Simulation summary

Task: estimate the r2SCAN result for palmierite-type Sr3V2O8 (-0.75% uniaxial strain along [1-100]).
Answer: average strain perpendicular to the loading direction 0.202 %

Task: estimate the r2SCAN result for La5SbBi4 (I4/m) (-1% uniaxial strain along [001]).
Answer: average strain perpendicular to the loading direction 0.112 %

Q: What does r2SCAN give for Ga4AlN2As3 (R3m) (+2% uniaxial strain along [1-100])?
A: The average strain perpendicular to the loading direction is -0.614 %.

Task: estimate the r2SCAN result for Hf2Ti2Al3 (P6/mmm) (+1.5% uniaxial strain along [1-100]).
Answer: average strain perpendicular to the loading direction -0.275 %

Task: estimate the r2SCAN result for Ba2Pt3CuSn4 (P-4m2) (+4.5% uniaxial strain along [001]).
Answer: average strain perpendicular to the loading direction -1.528 %

Task: estimate the HSE06 result for MgGa2HfO6 (R3) (-1.5% uniaxial strain along [0001]).
Answer: average strain perpendicular to the loading direction 0.329 %

Q: What does r2SCAN give for CaPt2AlSn (P4/nmm) (+1% uniaxial strain along [110])?
A: The average strain perpendicular to the loading direction is -0.455 %.

Q: What does r2SCAN give for BiNiO3 (R3c) (-1% uniaxial strain along [0001])?
A: The average strain perpendicular to the loading direction is 0.221 %.

Task: estimate the PBEsol result for MnFe2Pt2Ni5 (P4mm) (-2.4% uniaxial strain along [001]).
Answer: average strain perpendicular to the loading direction 1.069 %

Task: estimate the r2SCAN result for Cu3AuSn6 (R-3m) (-3% uniaxial strain along [0001]).
Answer: average strain perpendicular to the loading direction 1.140 %

Task: estimate the r2SCAN result for Nb2Mo2CN3 (P3m1) (-1.2% uniaxial strain along [0001]).
Answer: average strain perpendicular to the loading direction 0.346 %

Task: estimate the r2SCAN result for La9Co2NiBi3 (P-3m1) (+2.4% uniaxial strain along [1-100]).
Answer: average strain perpendicular to the loading direction -0.714 %

Q: What does r2SCAN give for SrAg2AuGa4 (I4/mmm) (+3.6% uniaxial strain along [001])?
A: The average strain perpendicular to the loading direction is -1.533 %.

Q: What does PBEsol give for Pt3Ni (P4/mmm) (-0.8% uniaxial strain along [001])?
A: The average strain perpendicular to the loading direction is 0.298 %.

Q: What does r2SCAN give for LiIn5S4Se4 (P-42m) (-2% uniaxial strain along [110])?
A: The average strain perpendicular to the loading direction is 0.560 %.

Task: estimate the PBEsol result for NpIr2Si2 (P4/nmm) (+0.75% uniaxial strain along [001]) (remark: not the ground state).
Answer: average strain perpendicular to the loading direction -0.259 %

Task: estimate the r2SCAN result for NbCo2NiSi5 (P3m1) (+1% uniaxial strain along [1-100]).
Answer: average strain perpendicular to the loading direction -0.287 %

Q: What does r2SCAN give for Ta5Nb (P-3m1) (-0.75% uniaxial strain along [0001])?
A: The average strain perpendicular to the loading direction is 0.242 %.

Task: estimate the r2SCAN result for Ir2Rh3Ag (P3m1) (+1.5% uniaxial strain along [0001]).
Answer: average strain perpendicular to the loading direction -0.400 %

Task: estimate the HSE06 result for chalcopyrite AgGaTe2 (+1% uniaxial strain along [110]).
Answer: average strain perpendicular to the loading direction -0.317 %

Q: What does r2SCAN give for calcite-type NiCO3 (-1% uniaxial strain along [1-100]) (remark: not the ground state)?
A: The average strain perpendicular to the loading direction is 0.311 %.

Task: estimate the r2SCAN result for Y5N (R-3m) (-0.75% uniaxial strain along [1-100]).
Answer: average strain perpendicular to the loading direction 0.179 %

Task: estimate the HSE06 result for PbMoF6 (P312) (+3% uniaxial strain along [0001]).
Answer: average strain perpendicular to the loading direction -1.624 %

Task: estimate the r2SCAN+D3(BJ) result for 3R-Lu2CCl2 (+2% uniaxial strain along [1-100]).
Answer: average strain perpendicular to the loading direction -0.425 %

Q: What does r2SCAN give for TiNi3Ge2 (P63/mmc) (-0.8% uniaxial strain along [0001])?
A: The average strain perpendicular to the loading direction is 0.190 %.

Task: estimate the PBEsol result for BaAlGeH (P3m1) (+0.5% uniaxial strain along [0001]).
Answer: average strain perpendicular to the loading direction -0.080 %

Task: estimate the r2SCAN result for CuCN2 (R-3m) (-3% uniaxial strain along [0001]).
Answer: average strain perpendicular to the loading direction 1.379 %

Q: What does r2SCAN give for Ti3Cu4 (I4/mmm) (-0.8% uniaxial strain along [001])?
A: The average strain perpendicular to the loading direction is 0.272 %.

Q: What does HSE06 give for NaLi2AcP2 (P-3m1) (+0.8% uniaxial strain along [0001])?
A: The average strain perpendicular to the loading direction is -0.132 %.

Q: What does r2SCAN give for MgCd5ZnTe7 (R3m) (-1% uniaxial strain along [11-20])?
A: The average strain perpendicular to the loading direction is 0.326 %.

Task: estimate the r2SCAN result for CaAu2Sn7 (I4/mmm) (+1.5% uniaxial strain along [001]).
Answer: average strain perpendicular to the loading direction -0.543 %

Task: estimate the PBEsol result for keatite (SiO2) (-3% uniaxial strain along [110]).
Answer: average strain perpendicular to the loading direction 1.728 %